DFT results

Compound  Space group  Case  measured  Theory  Remark  Magnetic moment [μB/atom]
Al4Ni2CoTa  #123  -  -  WC  -  0.10
AlFe3  #225  +2% biaxial strain in the (111) plane, other dimensions held  unstrained AlFe3 (Fm-3m): saturation moment per atom = 1.3 μB  WC  -  1.54
V2Pb3SrO8  #38  -  -  HSE06  -  0.14
AgPt2Fe  #123  on the lattice of FePt2Zn  -  LDA  -  0.85
NpGa3  P4/mmm  +2.25% uniaxial strain along [110]  -  PBEsol+SOC  not the ground state  0.00
VInAgF6  #216  -  -  LDA+U  -  0.11
L12 CrPt3  Pm-3m  +1.5% biaxial strain in the (110) plane  unstrained CrPt3 (Cu3Au type, Pm-3m): saturation moment per atom = 0.545 μB (0 K, ordered state)  PBEsol  -  0.67
Al4CoPt2  #123  -  -  MS1  -  0.21
Ni4PdCo  #12  +3% uniaxial strain along [100]  -  HSE06  doubtful: the cells may be in different spin or electronic states, so their differences needn't come from the stated change  0.96
FeSc2C2  #12  -  -  LAK  -  0.36
In2CuAu2Co  #156  -  -  LDA  -  0.00
W5Co  Cmmm  -  -  HSE06  -  0.42
MgHf2Ni9  P4/mmm  +0.8% biaxial strain in the (001) plane  -  r²SCAN  -  0.09
MnNiTe  R3m  on the lattice of MnPdTe  -  HSE06  -  0.00
FeCaSrBaS6  #131  -  -  PBEsol  -  0.31
InFeMnV  #216  -  -  r²SCAN  doubtful  1.13
Ni5Fe  #189  -  -  HLE17  -  0.95
C12H12Br2Cl2CuN2  #2  -1.5% biaxial strain in the (001) plane  -  r²SCAN+D3(BJ)  -  0.03
Fe9O10  #2  -  -  MVS  not the ground state  2.00
CrCuSrS3  #11  spins parallel  -  LDA (VWN)+U  -  0.50
Mn2Sc  #227  on the lattice of ScOs2  -  HSE06  -  2.04
Al4Ag2PtCo  #99  -  -  PBEsol  -  0.07
MnCo3Pt2Ni2  P-4m2  at 12 GPa  -  HSE06  -  1.52
L12 Al3U  -  -  -  PBEsol+SOC  -  0.00